DFT results

Compound  Space group  Case  Theory  Remark  Result
TaRuAs  F4̄3m, cubic  -  LAK  -  mean electron effective mass 0.22 m_e
Rb₂Mg₃SiAs₄  C222, orthorhombic  -  DFT (r2SCAN)  -  computed band gap 1.38 eV
In₄Al₂As₃Sb₃  P3m1, trigonal  in the unit cell of In₄Ga₂As₃Sb₃  DFT-PBEsol  without LO-TO splitting  highest zone-center phonon frequency 331 cm-1
MgCoO₂  P4/mmm, tetragonal  -  MACE-MPA-0 (machine-learned potential)  not the ground state  elastic constant C44 83.67 GPa; Poisson's ratio (Hill average) 0.269; longitudinal speed of sound in a polycrystal 7.099 km/s; transverse speed of sound in a polycrystal 3.991 km/s; elastic Debye temperature 613.1 K